First-principles data

low-density non-crystalline InGaZnO4 (mass density 5.24 g/cm³), O atom (of a hydroxyl; neighbours Ga at 1.96 Å (which has 4 O), Zn at 2.04 Å (5 O), In at 2.52 Å (6 O); H at 0.984 Å; 0.98 Å from the defect) at interstitial H (charge +1; as a hydroxyl; nearest metals Ga at 2.4 Å, Zn at 2.5 Å, In at 2.9 Å, Zn at 2.9 Å and Zn at 3.0 Å); DFT (r2SCAN) (remark: such values missed their lab check; a learned potential made the glass; includes a lasting rearrangement of the glass); ¹⁷O quadrupolar coupling constant C_Q: -5.18 MHz; η (EFG): 0.71
amorphous In-Ga-Zn-O (In:Ga:Zn = 4:1:1), O atom (bonded to 2 In and 2 Zn at 1.94 to 2.19 Å), quenched structure 2, no defects; DFT (r2SCAN) (remark: such values missed their lab check; a learned potential made the glass); ¹⁷O quadrupolar coupling constant C_Q: -3.15 MHz; η (EFG): 0.37
amorphous In-Ga-O with In:Ga = 1:2, O atom (bonded to 2 In and 2 Ga; 2.76 Å from the defect) at interstitial H (charge -1; as H on metal; nearest metals In at 1.9 Å, In at 1.9 Å, Ga at 2.7 Å, Ga at 2.8 Å and Ga at 3.3 Å); DFT (r2SCAN) (remark: such values missed their lab check; a learned potential made the glass; usually not the lowest form at this charge); ¹⁷O quadrupolar coupling constant C_Q: 3.51 MHz; η (EFG): 0.25
amorphous In-Ga-Zn-O (In:Ga:Zn = 1:3:2), O atom (bonded to 2 Ga and 1 Zn; 3.44 Å from the defect) at interstitial H (charge -1; as H on metal; nearest metals Ga at 1.5 Å, Zn at 2.6 Å, Ga at 3.0 Å, Ga at 3.0 Å and Ga at 3.1 Å); LAK on r2SCAN geometries (remark: such values missed their lab check; a learned potential made the glass; usually not the lowest form at this charge); ¹⁷O quadrupolar coupling constant C_Q: 4.68 MHz